Compound & Theory & Remark & Base-10 logarithm of the desorption rate constant in s⁻¹ at 200 °C & Base-10 logarithm of the desorption rate constant in s⁻¹ at 300 °C & Base-10 logarithm of the desorption rate constant in s⁻¹ at 400 °C \\
\hline
SiH3Br* on Si-terminated TiSi(210) (cell axes b < c < a) & detailed balance with unit sticking on r2SCAN+rVV10//rev-vdW-DF2 & the same calculation in rev-vdW-DF2 missed its lab check on binding energies & -0.1 & 2.8 & 4.8 \\
SiO on Mo(111) & detailed balance with unit sticking on optB88-vdW//rev-vdW-DF2 & the same calculation in rev-vdW-DF2 missed its lab check on binding energies & -25.1 & -17.9 & -12.9 \\
cyclo[CH2CH2CH2CHCH]/Al3Ti(110) adsorption system (Al-terminated surface) & detailed balance with unit sticking on r2SCAN+rVV10//rev-vdW-DF2 & the same calculation in rev-vdW-DF2 missed its lab check on binding energies & 10.8 & 11.6 & 12.2 \\
cyclo[CH(SiCl3)CHCHCHCH] adsorbed on Ni/Si-terminated NiSi(010) (axes b < a < c) & detailed balance with unit sticking on optB88-vdW//rev-vdW-DF2 & the same calculation in rev-vdW-DF2 missed its lab check on binding energies & -4.2 & -0.1 & 2.8 \\
Al(CH3CH(CH2)CH3)2Cl on Al/Ir-terminated IrAl(110) & detailed balance with unit sticking on r2SCAN+rVV10//rev-vdW-DF2 & the same calculation in rev-vdW-DF2 missed its lab check on binding energies; an adsorbate has partly split & -9.2 & -4.3 & -0.8 \\
SiH3OCH(CH2N(CH3)2)(CH3) adsorbed on Cu(111) & detailed balance with unit sticking on r2SCAN+rVV10//rev-vdW-DF2 & the same calculation in rev-vdW-DF2 missed its lab check on binding energies; some starts fell apart, so it may be short-lived & 8.5 & 9.9 & 10.8 \\
cyclo[C(CH2CH3)(SiI3)CHCHCHCH]* on Ru/Si-terminated CsCl-type RuSi(110) & detailed balance with unit sticking on r2SCAN+rVV10//rev-vdW-DF2 & the same calculation in rev-vdW-DF2 missed its lab check on binding energies & 2.7 & 5.4 & 7.2 \\
SiI3CH3 adsorbed on Si-terminated PtSi(011) (axes b < a < c) & detailed balance with unit sticking on r2SCAN+rVV10//rev-vdW-DF2 & the same calculation in rev-vdW-DF2 missed its lab check on binding energies & 10.0 & 11.2 & 12.0 \\
MoOCl2 adsorbed on Si-terminated t-MoSi2(112) & detailed balance with unit sticking on optB88-vdW//rev-vdW-DF2 & the same calculation in rev-vdW-DF2 missed its lab check on binding energies; some starts fell apart, so it may be short-lived & -22.6 & -15.4 & -10.4 \\
Al(N(CH3)2)2F/Al3Ta(110) (Al-terminated) & detailed balance with unit sticking on optB88-vdW//rev-vdW-DF2 & the same calculation in rev-vdW-DF2 missed its lab check on binding energies & -12.5 & -6.8 & -2.9 \\
TaI3 adspecies on the Si termination of TaSi2(10-12) & detailed balance with unit sticking on r2SCAN+rVV10//rev-vdW-DF2 & the same calculation in rev-vdW-DF2 missed its lab check on binding energies; the surface itself rearranges & -35.5 & -26.1 & -19.4 \\
Al(N(CH3)2)I2 adsorbed on Al-terminated θ-CuAl2(001) & detailed balance with unit sticking on rev-vdW-DF2 & this method missed its lab check on binding energies & -6.2 & -1.9 & 1.1 \\
Si/Ti-terminated Ti5Si3(0001) with adsorbed CH2NH & detailed balance with unit sticking on rev-vdW-DF2 & this method missed its lab check on binding energies; the program warned about an electronic state & -12.0 & -6.8 & -3.2 \\
CH3CH2CH2CH3 adsorbed on Pt(111) & detailed balance with unit sticking on rev-vdW-DF2 & this method missed its lab check on binding energies & 9.8 & 10.8 & 11.5 \\
Zn(N(CH3)2)(C2H5) adsorbed on W(110) & detailed balance with unit sticking on optB88-vdW//rev-vdW-DF2 & the same calculation in rev-vdW-DF2 missed its lab check on binding energies; some starts fell apart, so it may be short-lived & -11.3 & -6.2 & -2.7 \\
BHCl2 on Rh(211) & detailed balance with unit sticking on optB88-vdW//rev-vdW-DF2 & the same calculation in rev-vdW-DF2 missed its lab check on binding energies; some starts fell apart, so it may be short-lived & -3.7 & -0.1 & 2.3 \\